Calculated properties

Within r2SCAN+rVV10, a free-standing (001) film of 6 cation layers cut from polar orthorhombic (Pca21) HfO2 (polar axis c, in-plane lattice relaxed, with areas as cut, with 1 × (OH⁻ added on the positive face and H⁺ added on the negative face) per 26 Å² cell) (remark: not checked against measurements; sensitive to the arrangement of H; the k-mesh can miss a band edge) is found to have an electron affinity (from the bulk band edge, polarization's positive face) of 1.87 eV and an electron affinity (from the bulk band edge, polarization's negative face) of 1.74 eV.
Within one-shot HSE06 on r2SCAN+rVV10 orbitals and geometries, a free-standing ZrO2 slab (parent phase: monoclinic P21/c, orientation: (011), cation layers: 8) (surface loading of 1 H2O for every 38 Å² of each face) (remark: not checked against measurements; sensitive to the arrangement of H; the k-mesh can miss a band edge) is found to have an electron affinity (from the bulk band edge, mean of both faces) of 1.58 eV.
Within r2SCAN+rVV10, a free-standing (001) slab of polar orthorhombic (Pca21) Hf0.5Zr0.5O2 with 6 cation layers (1 × (H⁺ attached to the negative side, F⁻ to the positive side) per 26 Å² cell, Hf and Zr occupying alternate planes, polar along c) (remark: not checked against measurements; sensitive to the arrangement of H; the k-mesh can miss a band edge) is found to have an electron affinity (from the bulk band edge, polarization's positive face) of 2.16 eV and an electron affinity (from the bulk band edge, polarization's negative face) of 2.17 eV.